Relaxed structures from a DFT study of these cases:
- TiBr4 adsorbed on a full inhibitor layer of butanethiol (bound by BuSH → C4H9S* + ½ H2; 5.7 per nm²) on bare Ru(0001)
- the reaction [C4H9S]* + TiBr4 → Br* + [C4H9S]TiBr3 at a full inhibitor layer of butanethiol (bound by BuSH → C4H9S* + ½ H2; 5.7 per nm²) on bare Ru(0001)
- TiBr4 adsorbed on a full inhibitor layer of butanethiol (bound by BuSH → C4H9S* + ½ H2; 5.7 per nm²), less one molecule per cell, on bare Ru(0001)
- the reaction [C4H9S]* + TiBr4 → Br* + [C4H9S]TiBr3 at a full inhibitor layer of butanethiol (bound by BuSH → C4H9S* + ½ H2; 5.7 per nm²), less one molecule per cell, on bare Ru(0001)
- the reaction TiBr4 → TiBr4* (between the inhibitors) at a full inhibitor layer of butanethiol (bound by BuSH → C4H9S* + ½ H2; 5.7 per nm²), less one molecule per cell, on bare Ru(0001)

They can include metastable forms and reference structures, such as a clean host or a free molecule. Learned potentials proposed many of the starting structures, and made any amorphous part.

A slab (BrC32H72Ru100S8), relaxed in r2SCAN+rVV10 with the first 50 atoms held:
213
Lattice="13.485 0 0 -6.7425 11.6784 0 0 0 32.5" pbc="T T F"
Ru 0 1.557 6
Ru 2.697 1.557 6
Ru 5.394 1.557 6
Ru 8.091 1.557 6
Ru 10.788 1.557 6
Ru -1.349 3.893 6
Ru 1.348 3.893 6
Ru 4.045 3.893 6
Ru 6.742 3.893 6
Ru 9.439 3.893 6
Ru -2.697 6.229 6
Ru 0 6.229 6
Ru 2.697 6.229 6
Ru 5.394 6.229 6
Ru 8.091 6.229 6
Ru -4.046 8.564 6
Ru -1.349 8.564 6
Ru 1.348 8.564 6
Ru 4.045 8.564 6
Ru 6.742 8.564 6
Ru -5.394 10.9 6
Ru -2.697 10.9 6
Ru 0 10.9 6
Ru 2.697 10.9 6
Ru 5.394 10.9 6
Ru 1.348 0.779 8.126
Ru 4.045 0.779 8.126
Ru 6.742 0.779 8.126
Ru 9.439 0.779 8.126
Ru 12.136 0.779 8.126
Ru 0 3.114 8.126
Ru 2.697 3.114 8.126
Ru 5.394 3.114 8.126
Ru 8.091 3.114 8.126
Ru 10.788 3.114 8.126
Ru -1.349 5.45 8.126
Ru 1.348 5.45 8.126
Ru 4.045 5.45 8.126
Ru 6.742 5.45 8.126
Ru 9.439 5.45 8.126
Ru -2.697 7.786 8.126
Ru 0 7.786 8.126
Ru 2.697 7.786 8.126
Ru 5.394 7.786 8.126
Ru 8.091 7.786 8.126
Ru -4.046 10.121 8.126
Ru -1.349 10.121 8.126
Ru 1.348 10.121 8.126
Ru 4.045 10.121 8.126
Ru 6.742 10.121 8.126
Ru 0.006 1.547 10.238
Ru 2.678 1.558 10.231
Ru 5.409 1.562 10.246
Ru 10.796 1.554 10.246
Ru 1.339 3.891 10.249
Ru 4.061 3.883 10.246
Ru -2.686 6.221 10.225
Ru 2.693 6.23 10.244
Ru 5.406 6.238 10.231
Ru 8.091 6.214 10.243
Ru -4.042 8.57 10.235
Ru -1.339 8.56 10.235
Ru 4.058 8.573 10.231
Ru 6.736 8.566 10.243
Ru -2.698 10.896 10.237
Ru 2.709 10.894 10.229
Ru 5.393 10.909 10.249
Ru 8.097 1.566 10.251
Ru -1.342 3.916 10.3
Ru 6.751 3.889 10.256
Ru 9.44 3.879 10.272
Ru -0.022 6.211 10.282
Ru 1.353 8.558 10.25
Ru -5.39 10.907 10.252
Ru 0.006 10.913 10.251
Ru 1.335 0.799 12.282
Ru 4.016 0.769 12.268
Ru 6.725 0.778 12.321
Ru 9.448 0.778 12.295
Ru 12.163 0.777 12.288
Ru 2.687 3.104 12.314
Ru 5.393 3.092 12.327
Ru 10.809 3.062 12.313
Ru 4.058 5.442 12.285
Ru 6.766 5.438 12.308
Ru 1.416 5.457 12.318
Ru 9.453 5.478 12.297
Ru -2.694 7.812 12.276
Ru 0.025 7.837 12.299
Ru 2.708 7.794 12.314
Ru 5.416 7.771 12.312
Ru 8.082 7.806 12.27
Ru -4.047 10.127 12.287
Ru -1.358 10.09 12.301
Ru 1.343 10.103 12.302
Ru 4.061 10.161 12.32
Ru 6.769 10.155 12.3
Ru -0.036 3.078 12.356
Ru 8.103 3.132 12.632
Ru -1.287 5.418 12.632
S -2.871 6.438 14.03
S 4.067 8.61 14.016
S 5.272 1.39 14.067
S 2.815 4.715 14.075
S 0.063 9.469 14.149
S 9.288 1.904 14.257
S 7.548 4.726 14.337
S -0.336 4.152 14.381
Br -5.39 9.338 14.419
H 2.734 0.172 14.859
H 1.392 7.792 15.18
H 7.849 0.266 15.303
H 10.921 3.809 15.352
H 2.781 1.802 15.469
H 5.849 3.414 15.522
H -0.319 7.472 15.455
C 0.449 8.246 15.488
C 8.247 1.227 15.636
C -1.546 3.551 15.647
H 5.532 5.151 15.559
H 8.947 6.814 15.599
C 4.619 0.724 15.684
C 3.104 0.782 15.692
H 7.416 1.925 15.749
H 12.012 2.46 15.663
C 6.31 4.392 15.675
H -1.737 11.38 15.742
C 2.594 5.282 15.824
H 1.603 5.739 15.848
C -3.48 6.584 15.757
C 3.952 8.903 15.843
H 3.639 9.944 15.942
H 3.361 6.046 15.983
H -2.674 8.562 16.006
H -6.233 11.64 16.117
H 10.063 5.59 16.206
H 3.144 8.259 16.193
H 5.63 7.634 16.288
H 5.998 9.348 16.323
H 5.068 1.326 16.482
H 1.946 3.395 16.569
C -2.8 7.644 16.595
C 5.235 8.612 16.593
H 9.83 0.36 16.811
H 3.668 3.67 16.767
C 2.688 4.156 16.83
C 0.541 8.945 16.829
H 1.3 9.733 16.764
C 9.052 1.128 16.915
H 0.692 1.547 16.853
H -1.105 5.267 16.855
H -1.8 7.311 16.885
C 2.467 0.301 16.99
C 0.953 0.49 16.965
H 7.868 3.798 17.032
C -1.148 4.177 16.974
C 7.031 4.508 17.009
H 9.581 2.071 17.084
H 7.485 5.504 17.088
H -0.407 9.449 17.051
H -4.041 10.919 17.136
H -0.128 3.866 17.225
H -4.553 8.421 17.553
H 1.799 7.433 17.698
H 2.898 0.837 17.845
H 0.484 0.123 17.882
H 10.381 4.093 17.884
C -3.617 7.937 17.851
C 0.897 7.993 17.965
H 0.889 11.564 17.964
C 8.173 0.823 18.126
H 5.65 3.29 18.123
C -2.069 3.832 18.139
H 0.106 7.242 18.077
C 4.997 8.63 18.102
H 7.407 1.603 18.21
C 6.132 4.271 18.215
H 5.322 5.009 18.211
H 11.427 2.748 18.3
C 2.431 4.64 18.255
H 1.452 5.129 18.295
H -3.901 6.99 18.329
H 4.252 7.867 18.358
H 4.556 9.593 18.387
H -2.538 9.741 18.393
H 3.163 5.411 18.523
H 6.744 7.451 18.599
H 6.999 9.191 18.711
C 6.275 8.393 18.894
C -2.864 8.803 18.85
H 1.727 2.745 19.032
H -1.973 8.287 19.216
H 1.965 9.41 19.203
H 3.453 3.015 19.266
C 2.476 3.505 19.269
H -1.688 5.637 19.278
C 1.124 8.716 19.285
C 8.973 0.748 19.419
C -1.66 4.552 19.418
H 3.008 11.66 19.353
C 6.897 4.348 19.53
H 9.471 1.699 19.626
H 7.694 3.601 19.561
H 0.245 9.297 19.574
H -0.642 4.282 19.709
H 7.361 5.329 19.656
H -3.484 9.052 19.714
H 6.083 8.352 19.968
H 1.346 8.016 20.093
H 8.339 0.506 20.274
H 2.284 3.864 20.282
H -2.323 4.307 20.25
H 6.244 4.175 20.388

A slab (Br4C32H72Ru100S8Ti), relaxed in r2SCAN+rVV10 with the first 50 atoms held:
217
Lattice="13.485 0 0 -6.7425 11.6784 0 0 0 30" pbc="T T F"
Ru 0 1.557 6
Ru 2.697 1.557 6
Ru 5.394 1.557 6
Ru 8.091 1.557 6
Ru 10.788 1.557 6
Ru -1.349 3.893 6
Ru 1.348 3.893 6
Ru 4.045 3.893 6
Ru 6.742 3.893 6
Ru 9.439 3.893 6
Ru -2.697 6.229 6
Ru 0 6.229 6
Ru 2.697 6.229 6
Ru 5.394 6.229 6
Ru 8.091 6.229 6
Ru -4.046 8.564 6
Ru -1.349 8.564 6
Ru 1.348 8.564 6
Ru 4.045 8.564 6
Ru 6.742 8.564 6
Ru -5.394 10.9 6
Ru -2.697 10.9 6
Ru 0 10.9 6
Ru 2.697 10.9 6
Ru 5.394 10.9 6
Ru 1.348 0.779 8.126
Ru 4.045 0.779 8.126
Ru 6.742 0.779 8.126
Ru 9.439 0.779 8.126
Ru 12.136 0.779 8.126
Ru 0 3.114 8.126
Ru 2.697 3.114 8.126
Ru 5.394 3.114 8.126
Ru 8.091 3.114 8.126
Ru 10.788 3.114 8.126
Ru -1.349 5.45 8.126
Ru 1.348 5.45 8.126
Ru 4.045 5.45 8.126
Ru 6.742 5.45 8.126
Ru 9.439 5.45 8.126
Ru -2.697 7.786 8.126
Ru 0 7.786 8.126
Ru 2.697 7.786 8.126
Ru 5.394 7.786 8.126
Ru 8.091 7.786 8.126
Ru -4.046 10.121 8.126
Ru -1.349 10.121 8.126
Ru 1.348 10.121 8.126
Ru 4.045 10.121 8.126
Ru 6.742 10.121 8.126
Ru 5.386 1.557 10.241
Ru 8.091 1.553 10.243
Ru 10.789 1.557 10.232
Ru -1.359 3.889 10.241
Ru 6.738 3.897 10.247
Ru -2.707 6.241 10.221
Ru -0.004 6.224 10.229
Ru 5.4 6.234 10.246
Ru 8.092 6.229 10.247
Ru -4.046 8.571 10.233
Ru -1.352 8.557 10.247
Ru 4.052 8.563 10.235
Ru 0.004 10.907 10.249
Ru 2.704 10.906 10.232
Ru 0.009 1.546 10.256
Ru 2.683 1.56 10.257
Ru 1.359 3.886 10.253
Ru 4.042 3.891 10.257
Ru 9.444 3.893 10.254
Ru 2.699 6.231 10.265
Ru 1.356 8.557 10.253
Ru 6.742 8.566 10.255
Ru -5.387 10.907 10.264
Ru -2.706 10.9 10.253
Ru 5.395 10.901 10.264
Ru 12.186 0.746 12.349
Ru 1.349 0.778 12.31
Ru 4.022 0.769 12.322
Ru 6.782 0.78 12.319
Ru 9.448 0.763 12.31
Ru 0.007 3.119 12.315
Ru 5.408 3.103 12.318
Ru 10.789 3.102 12.32
Ru 8.084 3.155 12.31
Ru 4.043 5.421 12.325
Ru 9.423 5.425 12.322
Ru -1.35 5.451 12.282
Ru 1.322 5.472 12.309
Ru 6.743 5.465 12.28
Ru -2.696 7.758 12.314
Ru 0.003 7.798 12.322
Ru 2.704 7.771 12.33
Ru 5.435 7.765 12.34
Ru 8.073 7.777 12.321
Ru -1.337 10.117 12.306
Ru 1.338 10.132 12.314
Ru 4.048 10.12 12.313
Ru 6.755 10.156 12.294
Ru 2.697 3.14 12.363
Ru -4.054 10.166 12.351
S 5.369 1.5 14.029
S 10.77 1.523 14.044
S -4.051 8.545 14.004
S 4.087 8.576 14.014
S -0.16 4.649 14.053
S 0.03 9.323 14.052
S 3.568 4.281 14.307
S 8.649 4.353 14.274
H 7.291 6.245 15.002
H 6.429 4.711 15.22
H 2.301 6.139 15.24
C 7.394 5.21 15.345
H -2.06 4.376 15.421
H 5.539 10.557 15.416
H 8.946 1.344 15.532
C 2.59 5.151 15.609
C 10.015 1.188 15.703
H 3.763 1.856 15.727
C -1.033 4.646 15.669
H -1.436 6.743 15.746
C 4.764 1.418 15.769
H 1.689 4.557 15.768
C -4.22 8.356 15.827
C 4.263 8.879 15.819
H 10.197 0.123 15.866
C 0.283 9.197 15.868
H 4.665 0.351 15.985
H 8.215 8.106 15.985
H 1.079 8.46 16.006
H 6.385 9.122 15.96
H -3.614 7.485 16.087
H 3.336 9.379 16.117
C 5.486 9.725 16.13
H 1.585 10.871 16.135
H -0.106 11.281 16.051
H -4.307 10.475 16.184
H -0.576 3.849 16.261
H 4.298 7.894 16.29
H -0.645 8.782 16.263
C -0.949 5.983 16.37
H 5.66 3.207 16.516
H 0.1 6.282 16.469
H -2.746 9.749 16.543
C 0.594 10.554 16.468
H 6.697 1.796 16.642
H 10.367 3.1 16.572
C -3.829 9.588 16.617
H 4.347 5.74 16.695
C 5.661 2.139 16.753
C 10.529 2.051 16.832
C 7.912 5.139 16.774
H 8.952 5.486 16.784
C 3.403 5.218 16.887
H 11.606 1.909 16.97
H 7.94 4.093 17.103
H 3.667 4.202 17.201
H 6.998 6.988 17.359
C 5.461 10.272 17.559
H 4.632 10.983 17.647
H -2.664 5.727 17.652
H 2.445 6.949 17.722
H 6.368 10.862 17.727
Br 1.147 2.259 17.821
H 6.084 5.574 17.82
C -1.587 5.903 17.755
C 7.1 5.972 17.756
H 8.71 1.76 17.929
C 2.641 5.909 18.013
C 0.513 10.573 17.995
C 9.787 1.759 18.134
H 1.661 5.432 18.129
H -1.713 8.044 18.112
H -5.346 9.392 18.118
C -4.252 9.423 18.076
C 5.187 1.92 18.188
H 4.133 2.206 18.27
H -1.191 5.026 18.279
H -0.478 10.224 18.305
H 0.59 11.611 18.33
H 5.221 0.851 18.418
H -3.909 8.452 18.447
H 1.536 8.696 18.404
H 2.585 10.113 18.416
H 10.029 0.752 18.49
H 4.405 8.626 18.517
C -1.338 7.141 18.602
H 6.158 8.504 18.613
C 5.322 9.206 18.637
H -4.009 11.513 18.588
C 1.59 9.749 18.683
H -0.268 7.278 18.78
H 9.786 3.781 18.907
C -3.733 10.53 18.976
H -2.643 10.5 19.049
H 7.075 2.477 19.111
H 5.884 3.776 19.052
C 7.725 6.018 19.144
H 8.742 6.417 19.102
C 6.009 2.702 19.201
C 10.105 2.782 19.214
C 3.385 5.866 19.34
H 4.371 6.331 19.26
H 11.178 2.825 19.407
H 7.781 5.021 19.583
H -1.827 7.064 19.575
H 5.298 9.656 19.631
H 3.53 4.833 19.668
H 7.148 6.648 19.824
H 1.5 9.804 19.77
H -4.134 10.445 19.987
H 2.832 6.385 20.126
Ti 0.891 2.287 20.191
H 5.703 2.473 20.222
H 9.612 2.542 20.157
Br 12.871 0.578 20.789
Br 0.07 4.392 20.86
Br 2.959 1.918 21.244

A slab (Br4C32H72Ru100S8Ti), relaxed in r2SCAN+rVV10 with the first 50 atoms held:
217
Lattice="13.485 0 0 -6.7425 11.6784 0 0 0 30" pbc="T T F"
Ru 0 1.557 6
Ru 2.697 1.557 6
Ru 5.394 1.557 6
Ru 8.091 1.557 6
Ru 10.788 1.557 6
Ru -1.349 3.893 6
Ru 1.348 3.893 6
Ru 4.045 3.893 6
Ru 6.742 3.893 6
Ru 9.439 3.893 6
Ru -2.697 6.229 6
Ru 0 6.229 6
Ru 2.697 6.229 6
Ru 5.394 6.229 6
Ru 8.091 6.229 6
Ru -4.046 8.564 6
Ru -1.349 8.564 6
Ru 1.348 8.564 6
Ru 4.045 8.564 6
Ru 6.742 8.564 6
Ru -5.394 10.9 6
Ru -2.697 10.9 6
Ru 0 10.9 6
Ru 2.697 10.9 6
Ru 5.394 10.9 6
Ru 1.348 0.779 8.126
Ru 4.045 0.779 8.126
Ru 6.742 0.779 8.126
Ru 9.439 0.779 8.126
Ru 12.136 0.779 8.126
Ru 0 3.114 8.126
Ru 2.697 3.114 8.126
Ru 5.394 3.114 8.126
Ru 8.091 3.114 8.126
Ru 10.788 3.114 8.126
Ru -1.349 5.45 8.126
Ru 1.348 5.45 8.126
Ru 4.045 5.45 8.126
Ru 6.742 5.45 8.126
Ru 9.439 5.45 8.126
Ru -2.697 7.786 8.126
Ru 0 7.786 8.126
Ru 2.697 7.786 8.126
Ru 5.394 7.786 8.126
Ru 8.091 7.786 8.126
Ru -4.046 10.121 8.126
Ru -1.349 10.121 8.126
Ru 1.348 10.121 8.126
Ru 4.045 10.121 8.126
Ru 6.742 10.121 8.126
Ru 0.01 1.545 10.247
Ru 5.389 1.556 10.241
Ru 10.791 1.557 10.233
Ru -1.362 3.888 10.245
Ru 6.737 3.899 10.249
Ru -2.702 6.24 10.214
Ru -0.005 6.224 10.234
Ru 5.401 6.233 10.248
Ru -4.045 8.573 10.233
Ru -1.354 8.554 10.248
Ru 4.051 8.561 10.233
Ru 0.005 10.907 10.246
Ru 2.705 10.908 10.245
Ru 2.684 1.563 10.261
Ru 8.094 1.553 10.254
Ru 1.359 3.885 10.253
Ru 4.041 3.89 10.257
Ru 9.443 3.893 10.252
Ru 2.698 6.23 10.26
Ru 8.094 6.233 10.255
Ru 1.353 8.557 10.25
Ru 6.744 8.566 10.262
Ru -5.39 10.909 10.255
Ru -2.707 10.903 10.251
Ru 5.397 10.896 10.251
Ru 12.181 0.749 12.334
Ru 1.344 0.773 12.309
Ru 4.015 0.767 12.326
Ru 6.777 0.777 12.32
Ru 9.427 0.75 12.329
Ru 0.008 3.119 12.318
Ru 5.408 3.104 12.317
Ru 10.794 3.099 12.32
Ru 8.077 3.161 12.314
Ru 4.042 5.419 12.325
Ru 9.433 5.428 12.31
Ru -1.356 5.452 12.29
Ru 1.326 5.467 12.311
Ru 6.749 5.463 12.285
Ru -2.701 7.765 12.312
Ru 0.006 7.792 12.325
Ru 2.696 7.768 12.32
Ru 5.429 7.762 12.339
Ru 8.07 7.784 12.328
Ru -1.34 10.12 12.306
Ru 1.323 10.122 12.312
Ru 4.051 10.115 12.315
Ru -4.053 10.164 12.341
Ru 6.751 10.167 12.293
Ru 2.699 3.141 12.367
S 5.381 1.5 14.014
S 10.821 1.506 14.017
S 4.055 8.549 13.998
S -4.002 8.594 14.013
S -0.158 4.645 14.055
S 0.028 9.317 14.064
S 3.592 4.283 14.318
S 8.65 4.415 14.257
H 7.522 6.445 14.976
H 6.537 5.016 15.344
H 2.354 6.157 15.263
C 7.551 5.424 15.368
H -1.937 4.144 15.529
H 5.805 10.049 15.538
C 2.617 5.158 15.623
C -0.941 4.553 15.714
H 0.317 11.497 15.726
C 11.272 1.28 15.787
C 4.943 1.443 15.8
H 3.9 1.769 15.831
H 1.7 4.585 15.753
C 4.146 8.731 15.818
C -3.628 8.822 15.802
H -2.553 9.014 15.825
C 0.487 9.371 15.848
H 11.337 0.198 15.919
H 12.284 1.689 15.86
H -1.688 6.555 15.858
H 1.953 10.944 15.88
H 1.254 8.603 15.977
H -4.15 10.896 15.993
H 4.986 0.384 16.072
H 6.239 8.458 16.13
H 3.345 9.426 16.079
H 3.92 7.75 16.24
C 5.502 9.259 16.239
H -5.495 9.792 16.156
H 5.728 3.35 16.325
H -0.35 3.834 16.29
H -3.825 7.853 16.271
C 0.937 10.766 16.252
H 10.065 2.938 16.449
C -0.999 5.898 16.404
H -0.013 6.376 16.369
H -0.405 9.058 16.399
C -4.447 9.935 16.428
H 6.884 2.044 16.527
C 5.83 2.314 16.663
H 9.245 5.597 16.665
H 9.374 1.369 16.791
C 10.317 1.924 16.774
C 8.174 5.372 16.754
H 4.344 5.71 16.802
C 3.394 5.173 16.925
H 8.11 4.352 17.147
H 3.657 4.145 17.192
H 7.623 7.364 17.324
Br 1.389 1.963 17.713
C 7.534 6.349 17.728
C 5.484 9.814 17.662
H 4.786 10.657 17.693
H 6.459 6.147 17.789
H 2.376 6.839 17.847
C 0.842 10.999 17.759
H -2.407 5.237 17.899
C -1.424 5.723 17.859
H 6.462 10.241 17.893
H 7.793 0.375 17.964
H -2.127 9.898 17.967
C -4.301 9.963 17.952
C 5.433 2.211 18.135
H 11.843 2.592 18.127
H 1.608 5.285 18.114
C 2.584 5.783 18.067
H -0.192 10.832 18.074
H -2.82 11.513 18.141
C 10.947 1.964 18.167
H 4.353 2.366 18.228
H -2.19 7.722 18.199
H -0.731 5.031 18.347
H 11.299 0.964 18.441
H -4.498 8.963 18.355
H 1.605 9.069 18.424
H 2.819 10.346 18.35
C -2.945 10.465 18.417
H -5.073 10.615 18.369
H 5.617 1.196 18.496
H 4.123 8.354 18.533
C -1.46 7.032 18.629
H -0.482 7.524 18.607
C 1.776 10.136 18.592
H 5.951 4.231 18.704
C 5.097 8.805 18.734
H 5.828 8 18.798
H 7.25 3.062 18.948
C 6.17 3.207 19.013
H 9.647 3.485 19.002
C 8.161 6.294 19.114
H 9.232 6.504 19.064
C 10.008 2.482 19.243
H 9.137 1.83 19.355
C 3.284 5.649 19.412
H 4.273 6.112 19.393
H -2.838 10.394 19.501
H 8.038 5.307 19.564
H 3.417 4.596 19.673
H -1.727 6.875 19.676
H 5.039 9.281 19.714
H 1.642 10.323 19.659
H 7.712 7.025 19.79
Ti 1.132 1.901 20.086
H 5.879 3.106 20.06
H 10.511 2.533 20.21
H 2.708 6.116 20.213
Br 13.267 0.07 20.696
Br 0.122 3.895 20.832
Br 3.246 1.66 21.089

A slab (C32H72Ru100S8), relaxed in r2SCAN+rVV10 with the first 50 atoms held:
212
Lattice="13.485 0 0 -6.7425 11.6784 0 0 0 27.5" pbc="T T F"
Ru 0 1.557 6
Ru 2.697 1.557 6
Ru 5.394 1.557 6
Ru 8.091 1.557 6
Ru 10.788 1.557 6
Ru -1.349 3.893 6
Ru 1.348 3.893 6
Ru 4.045 3.893 6
Ru 6.742 3.893 6
Ru 9.439 3.893 6
Ru -2.697 6.229 6
Ru 0 6.229 6
Ru 2.697 6.229 6
Ru 5.394 6.229 6
Ru 8.091 6.229 6
Ru -4.046 8.564 6
Ru -1.349 8.564 6
Ru 1.348 8.564 6
Ru 4.045 8.564 6
Ru 6.742 8.564 6
Ru -5.394 10.9 6
Ru -2.697 10.9 6
Ru 0 10.9 6
Ru 2.697 10.9 6
Ru 5.394 10.9 6
Ru 1.348 0.779 8.126
Ru 4.045 0.779 8.126
Ru 6.742 0.779 8.126
Ru 9.439 0.779 8.126
Ru 12.136 0.779 8.126
Ru 0 3.114 8.126
Ru 2.697 3.114 8.126
Ru 5.394 3.114 8.126
Ru 8.091 3.114 8.126
Ru 10.788 3.114 8.126
Ru -1.349 5.45 8.126
Ru 1.348 5.45 8.126
Ru 4.045 5.45 8.126
Ru 6.742 5.45 8.126
Ru 9.439 5.45 8.126
Ru -2.697 7.786 8.126
Ru 0 7.786 8.126
Ru 2.697 7.786 8.126
Ru 5.394 7.786 8.126
Ru 8.091 7.786 8.126
Ru -4.046 10.121 8.126
Ru -1.349 10.121 8.126
Ru 1.348 10.121 8.126
Ru 4.045 10.121 8.126
Ru 6.742 10.121 8.126
Ru 0.01 1.546 10.247
Ru 5.389 1.556 10.239
Ru 10.79 1.558 10.232
Ru -1.361 3.888 10.246
Ru 6.739 3.899 10.248
Ru -2.702 6.239 10.216
Ru -0.004 6.225 10.235
Ru 5.402 6.234 10.248
Ru -4.044 8.573 10.232
Ru -1.355 8.554 10.249
Ru 4.051 8.561 10.232
Ru 0.005 10.907 10.247
Ru 2.705 10.906 10.246
Ru 2.685 1.563 10.263
Ru 8.093 1.553 10.256
Ru 1.359 3.886 10.255
Ru 4.042 3.89 10.257
Ru 9.442 3.893 10.254
Ru 2.697 6.23 10.261
Ru 8.095 6.232 10.256
Ru 1.352 8.558 10.251
Ru 6.743 8.567 10.261
Ru -5.39 10.909 10.254
Ru -2.708 10.903 10.252
Ru 5.398 10.895 10.251
Ru 9.428 0.748 12.329
Ru 12.181 0.748 12.332
Ru 1.345 0.771 12.309
Ru 4.016 0.768 12.326
Ru 6.776 0.777 12.321
Ru 0.011 3.115 12.319
Ru 5.411 3.106 12.315
Ru 10.796 3.1 12.319
Ru 8.079 3.161 12.316
Ru 4.044 5.42 12.323
Ru 9.434 5.427 12.313
Ru -1.358 5.452 12.292
Ru 1.327 5.467 12.31
Ru 6.745 5.463 12.282
Ru -2.698 7.763 12.31
Ru 0.007 7.79 12.324
Ru 2.691 7.766 12.321
Ru 5.431 7.762 12.341
Ru 8.065 7.782 12.329
Ru -1.343 10.121 12.306
Ru 1.324 10.122 12.312
Ru 4.051 10.115 12.316
Ru -4.053 10.164 12.342
Ru 6.752 10.168 12.292
Ru 2.7 3.141 12.369
S 5.379 1.51 14.017
S 10.822 1.503 14.015
S 4.048 8.546 13.997
S -4.004 8.585 14.008
S -0.159 4.643 14.057
S 0.018 9.321 14.063
S 3.598 4.295 14.324
S 8.677 4.393 14.267
H 7.524 6.415 14.972
H 2.383 6.199 15.244
H 6.545 4.978 15.323
C 7.556 5.393 15.361
H 5.808 10.024 15.525
H -1.91 4.108 15.567
C 2.622 5.197 15.611
C -0.916 4.532 15.731
H 1.689 4.648 15.732
H 0.283 11.512 15.727
C 11.294 1.25 15.778
C 4.906 1.454 15.796
H 12.308 1.653 15.845
H 3.863 1.783 15.806
C 4.129 8.742 15.821
C -3.643 8.818 15.8
H -2.568 9.01 15.831
C 0.466 9.387 15.85
H 11.352 0.167 15.896
H -1.678 6.524 15.879
H -4.164 10.891 15.948
H 1.921 10.969 15.877
H 1.237 8.624 15.987
H 4.946 0.395 16.069
H 3.337 9.452 16.072
H -5.51 9.792 16.126
H 6.216 8.441 16.15
C 5.49 9.255 16.241
H 5.675 3.361 16.347
H -0.306 3.82 16.297
H 3.887 7.77 16.252
H -3.848 7.855 16.277
C 0.908 10.785 16.253
H 10.078 2.898 16.441
C -0.984 5.875 16.427
H -0.003 6.363 16.384
H -0.426 9.071 16.401
C -4.465 9.941 16.404
H 6.832 2.059 16.556
C 5.775 2.325 16.681
H 9.231 5.571 16.681
H 9.413 1.327 16.81
C 10.35 1.892 16.777
C 8.158 5.348 16.757
H 4.341 5.731 16.809
C 3.382 5.208 16.925
H 3.634 4.178 17.199
H 8.088 4.329 17.154
H 7.605 7.342 17.315
C 7.514 6.33 17.724
C 5.482 9.841 17.651
H 4.773 10.674 17.669
H 6.437 6.131 17.783
H 2.383 6.895 17.825
C 0.817 11.018 17.76
H -2.386 5.217 17.926
C -1.411 5.716 17.884
C -4.335 10.001 17.928
H 6.46 10.283 17.856
H 7.761 0.396 17.967
H -2.166 9.854 17.985
C 5.368 2.212 18.149
H 11.881 2.586 18.111
H 1.584 5.361 18.087
C 2.57 5.838 18.054
H -0.214 10.84 18.08
H -2.793 11.496 18.082
C 10.979 1.966 18.167
H 4.288 2.376 18.235
H -2.213 7.705 18.163
H -4.566 9.016 18.349
H 2.802 10.381 18.342
H -5.091 10.685 18.324
H -0.709 5.045 18.392
H 1.601 9.093 18.41
C -2.967 10.468 18.4
H 11.315 0.97 18.475
H 5.548 1.193 18.5
C -1.476 7.044 18.623
H -0.508 7.554 18.593
H 4.143 8.41 18.592
C 1.762 10.16 18.589
H 5.901 4.224 18.742
H 5.852 8.048 18.811
C 5.125 8.857 18.756
H 9.67 3.518 18.924
H 7.184 3.039 18.987
C 6.104 3.195 19.045
C 8.138 6.282 19.113
H 9.209 6.495 19.061
C 10.032 2.529 19.215
H 9.161 1.881 19.342
C 3.245 5.705 19.412
H 4.244 6.147 19.403
H -2.877 10.432 19.487
H 8.018 5.295 19.565
H 3.355 4.653 19.687
H -1.754 6.914 19.671
H 5.1 9.352 19.729
H 1.628 10.338 19.658
H 7.688 7.014 19.787
H 5.807 3.089 20.09
H 10.518 2.625 20.188
H 2.67 6.2 20.198
